DFT results

We ran r2SCAN on Cl occupying Al sites at the coincidence-lattice interface of Al₃Sc(111) against N-terminated TaN(0001) (WC structure) (A = 0.87 nm² per solute, coincidence lattice of 1:4 surface meshes, azimuthal rotation 0°, TaN strained by -1.6% and -1.6%) (remark: not checked against measurements; an idealized interface, with no sites tried inside the TaN; the fracture surfaces are metastable; the conductor would break within itself first) and found that its segregation energy at the TaN fracture surface relative to substitutional solute in bulk Al₃Sc (negative if favourable) is -3.83 eV.
When Cl on the Sc site at the coincidence interface between Al₃Sc(111) and N-terminated TiN(111) (A = 0.87 nm² per solute, coincidence lattice of 1:4 surface meshes, azimuthal rotation 0°, TiN strained by -3.4% and -3.4%) is calculated with r2SCAN (remark: not checked against measurements; an idealized interface, with no sites tried inside the TiN; the conductor would break within itself first), the substitutional-solute segregation energy to the Al₃Sc fracture surface from bulk Al₃Sc (negative for favorable segregation) is -3.27 eV.
When Cl substituting for Al at the coincidence interface of Al3Sc(111) with Ru(0001) (one solute atom per 0.87 nm², matched at 3:13 surface cells, rotated by 16.1°, Ru strained by 2.7% and 2.7%) is calculated with r2SCAN (remark: not checked against measurements; an idealized interface, with no sites tried inside the Ru; the two sides sheared, so it depends on the coverage; the conductor would break within itself first), the free-surface segregation energy from a substitutional site in bulk Al3Sc (negative if bound) (solute on the Ru fracture surface) is -3.03 eV.
We ran r2SCAN on Sc in place of an interfacial Al atom in the Al₃Sc(111)/Ti(0001) coincidence cell (one antisite atom per 0.87 nm², matched at 1:4 surface cells, rotated by 0°, Ti strained by -1.6% and -1.6%) (remark: not checked against measurements; an idealized interface, with no sites tried inside the Ti; the conductor would break within itself first) and found that its ΔE_seg (free surface) for an antisite atom moving from a bulk Al₃Sc substitutional site onto the Al₃Sc fracture surface, negative if bound is -0.67 eV.